First-principles data

rev-vdW-DF2 predicts that ZrTiSe3Te (P21/m, #11) has a crystal density of 5.712 g/cm³, an average nearest-neighbour interatomic distance of 2.660 Å, a lattice constant a of 6.392 Å, a unit-cell edge length b of 3.681 Å, a unit cell dimension c of 12.45 Å and a lattice parameter β (conventional cell) of 90.08 °.